* ordered Hf0.2Ti0.8Se2 (P-3m1), +1.2% equibiaxial strain in (0001): optB88-vdW density of states within about 0.4 eV of the Fermi energy 0.275 states/eV per atom, E(ε) − E(0) 2.747 meV/atom, average in-plane stress (σxx + σyy)/2 (tensile > 0) 1.525 GPa
* ordered Hf0.5Zr0.5O2 (P-4m2), uniaxial strain ∥ [100]: +1%: PET-OMAD-S (machine-learned potential) mean atomic volume 11.0 Å³/atom
* Cu3PBi (Pmm2): PET-OMat-S (machine-learned potential) isotropic shear modulus μ (Hill approximation) 18.91 GPa, VRH Young's modulus 51.71 GPa
* MgEuPdIn3 (P2_1/m): PBE+U mean atomic volume 24.8 Å³/atom